DFT results

Q: What does PBEsol give for N substituting for O in Gd2O3 in Ia-3 (1 in 24) (remark: doubtful)?
A: The M_tot per cell is 111 μ_B and the largest single-site spin moment (m_max) is 6.782 μ_B.

Q: What does PBEsol give for a neutral Mg-on-Zn antisite in ordered Mg0.6Zn0.4O in R-3m, rhombohedral (vs. pure elements, 40 atoms/cell)?
A: The formation energy E_f is -2.86 eV.

Task: estimate the r2SCAN result for InGa2Sn3 in I-4m2.
Answer: calculated bandgap 0.00 eV

Task: estimate the PBE result for a neutral Si vacancy (site 4 of 5) in ordered Si0.5Ge0.4Sn0.1 in Imm2, orthorhombic (supercell size: 50 atoms).
Answer: calculated energy separation between the highest filled and lowest empty states 0.000 eV

Q: What does HSEsol give for 2H delafossite copper indium oxide?
A: The calculated largest spacing between adjacent energy levels near the Fermi level is 1.753 eV and the calculated energy separation between the highest filled and lowest empty states is 1.753 eV.

Q: What does PBEsol give for a (1 0 0) slab of Ga3As2Sb in Imm2, orthorhombic (thickness t = 8.3 Å)?
A: The surface energy is 0.61 J/m^2.

Q: What does PBE give for a (11-20) slab of B2AsSb in R3m, rhombohedral (thickness t = 3.6 Å)?
A: The electron affinity (EA) is 4.07 eV.

Task: estimate the r2SCAN result for a (0 1 0) slab of Ti2HfCN2 in Imm2, orthorhombic (thickness t = 6.5 Å).
Answer: work function Φ 2.91 eV

Task: estimate the PBEsol result for a (111) thin film of TiCo3 (approx. thickness 8 Å, Pt instead of the outermost Co).
Answer: magnetic moment 0.39 μB per atom

Task: estimate the r2SCAN+D4 result for a S atom occupying a N lattice site (site 1 of 8) in InGaAl2N4 in Cm, monoclinic (1 out of 16).
Answer: calculated largest spacing between adjacent energy levels near the Fermi level 1.920 eV and calculated energy separation between the highest filled and lowest empty states 0.000 eV

Q: What does HSE06 give for a sheet of In2SeS in P-3m1 (3 layers) (remark: doubtful)?
A: The electron affinity (EA) is 4.26 eV.

Q: What does HSE06 give for a neutral N vacancy in boron nitride (BN) in Fmm2, orthorhombic (supercell size: 24 atoms) (remark: doubtful: the moment doesn't fit the electron count, so bands are partly filled on this k-mesh)?
A: The calculated largest spacing between adjacent energy levels near the Fermi level is 3.026 eV, the calculated energy separation between the highest filled and lowest empty states is 0.000 eV, the M_tot per cell is 0.750 μ_B and the largest single-site spin moment (m_max) is 0.075 μ_B.
Measurements on undoped BN (hexagonal, P63/mmc) find a band gap of 5.8 eV (direct).